First-principles data

DLPNO-CCSD(T)/CBS//B3LYP-D4 plus ωB97M-V/SMD solvation predicts that Si-N bond breaking by acid hydrolysis (H$_3$O⁺, aqueous) in the Si(OH)$_3$-NHCH$_3$ cluster model of SiCN (3 additional explicit water molecules, 1 M etchant, associative mechanism) (remark: this method missed its lab check; the change with temperature is unreliable; ωB97M-V's Si-N barriers are far below those from measured etch rates) has a common logarithm of the transition-state theory (TST) rate per bond per second in 1 molar etchant at 80 °C of 7.1 and a common logarithm of the transition-state theory (TST) rate per bond per second in 1 molar etchant at 160 °C of 7.6.

RPBE ΔSCF on r2SCAN+rVV10 geometries gives a Cl atom (bonded to Si and Co of the surface; one of 2 alike) of reacted SiCl4 (split into Cl2Si (on Co) and 2 × Cl (on Co and Si)) on bare CoSi2(111), ending in a Si-Co-Si trilayer (coverage 0.91 per nm²) (remark: its lab check passed, but had no case like this; other products may be lower) a Cl 2p3/2 binding energy (referenced to the Fermi level, calibrated to one measured line) of 198.77 eV.

r²SCAN predicts that Pbcn-phase HfO$_2$ with Zr substituting 25% of the cations (cell and ions relaxed to zero stress, single Hf$_{24}$Zr$_8$O$_{64}$ SQS cell) (remark: not checked against measurements) has an energy relative to the polar o-phase (Pca2_1) of 33.8 meV per formula unit.

TASK gives a stack of orthorhombic Hf0.5Zr0.5O2(100) on amorphous SiO2 (at interface 2) (remark: one small model of the interface; the same calculation in HSE06 missed its lab check) a valence band offset (VBM of orthorhombic Hf0.5Zr0.5O2 less that of amorphous SiO2) of 0.44 eV and a conduction band offset (CBM of amorphous SiO2 less that of orthorhombic Hf0.5Zr0.5O2) of 2.86 eV.

r²SCAN gives an In atom (neighbours O at 2.02, 2.11, 2.17, 2.17 and 2.39 Å; nearest metal In at 3.14 Å; 4.36 Å from the defect) at an O vacancy holding one H (charge 0; as H on metal; the missing O was bonded to 3 In and 1 Zn; nearest metals Ga at 1.7 Å, In at 1.8 Å, In at 2.3 Å, Zn at 2.9 Å and In at 3.6 Å) in amorphous InGaZnO_x (In/Ga/Zn molar ratio 2/1/1) (remark: not checked against measurements; a learned potential made the glass; this method's Ga and In couplings were 30 to 70% too small in two measured radicals; the isotropic part lacks core polarization; this form is never the stable one in HSE06) a ¹¹⁵In isotropic hyperfine coupling constant of 130 MHz, a smallest-magnitude principal value of the ¹¹⁵In hyperfine tensor of 127 MHz, an intermediate-magnitude principal value of the ¹¹⁵In hyperfine tensor of 128 MHz and a principal hyperfine parameter A$_{ii}$ of ¹¹⁵In (largest in magnitude) of 134 MHz.

r2SCAN+rVV10 gives a free-standing (100) slab of nonpolar orthorhombic (Pbcn) Hf$_{0.5}$Zr$_{0.5}$O$_2$ with 6 cation layers (4.9 x 5.7 x 5.2 Å reference cell for hkl, interleaved Hf and Zr planes, top and bottom surfaces each with 2 H$_2$O adsorbed per 30 Å² cell) (remark: not checked against measurements) a tensile (+) or compressive (−) surface stress along the cell's 5.21 Å axis of -1.68 N/m, a τ$_⊥$ (surface stress normal to the 5.21 Å cell edge, tension positive) of -0.28 N/m and a magnitude of the surface shear stress along the 5.21 Å cell edge of 0.07 N/m.

r2SCAN+rVV10//rev-vdW-DF2 gives the reaction Rh(acac)(CO)2* → Rh(CH3C(O)CHC(CH2)O)(CO)2* + H* on Rh(111) precovered with 10.2 H per nm² (1.57 nm² cell, acac: acetylacetonate) (remark: the same calculation in rev-vdW-DF2 missed its lab check on clean surfaces' barriers; the slab's lower magnetic state isn't used) an activation barrier relative to the adsorbed reactant of 0.35 eV, a transition-state energy referenced to the vapor-phase reactant of -3.17 eV and a transition-state destabilisation relative to the clean surface, both energies referenced to the gas (positive = less stable) of 0.45 eV.

scalar-relativistic MP2 gives the Na–Pt pair (neutral atoms, isolated) (lowest electronic state found, relative to the separated-atom limit) (remark: not checked against measurements; less sure, as one determinant describes the pair poorly) an interaction potential at an internuclear distance of 0.8 Å of 254.5 eV.

B3LYP-D4/C-PCM predicts that the second transition state in the aqueous cleavage of the Nb-N bond of NbO(OH)2-NHNbO(OH)2 (a cluster model of the oxidised surface of a nitride of Nb) by HF (3 further explicit waters, etchant at 1 mol/L, a path on which the metal first binds the new group; at this point: Nb-N breaks and H transfer) has a Nb–N_LG distance (LG: leaving group) of 3.412 Å and a magnitude of the imaginary frequency ν‡ of 98 cm⁻¹.

transition-state theory on r2SCAN+rVV10 gives one adsorbed Cu atom at an A-type step (square microfacet) of Cu(111) with an alternating Cu–Bi step edge (remark: this method missed its lab check on barriers; the adatom is metastable, as it's lower once it enters or rearranges the surface; the added element's arrangement is assumed) a step-edge diffusion hop rate per path along the lower side of the step at 25 °C of 1.7e+08 s⁻¹, a step-edge diffusion hop rate per path along the lower side of the step at 100 °C of 1.2e+09 s⁻¹, a step-edge diffusion hop rate per path along the lower side of the step at 250 °C of 1.1e+10 s⁻¹ and a step-edge diffusion hop rate per path along the lower side of the step at 400 °C of 4e+10 s⁻¹.

LAK on r2SCAN geometries predicts that an O atom (bonded to 1 In, 1 Ga and 2 Zn; 3.90 Å from the defect) at an O vacancy (charge 0; the missing O was bonded to 2 In, 1 Ga and 1 Zn; nearest metals In at 2.0 Å, In at 2.1 Å, Ga at 2.4 Å, Zn at 2.4 Å and In at 3.2 Å) in non-crystalline InGaZnO$_4$ (remark: such values missed their lab check; a learned potential made the glass) has a C_Q (e²qQ/h) of ¹⁷O of -1.39 MHz.

PBE0-D3(BJ)//ωB97X-D3(BJ) gives gaseous SnCl(OMe) (name: chloro(methoxo)tin) (remark: not checked against measurements) a first vertical ionization energy of 9.78 eV, an adiabatic ionization energy of 9.18 eV, a vertical first electron affinity of 0.83 eV, an EA_adiab of 1.12 eV and a VDE of the anion of 1.40 eV.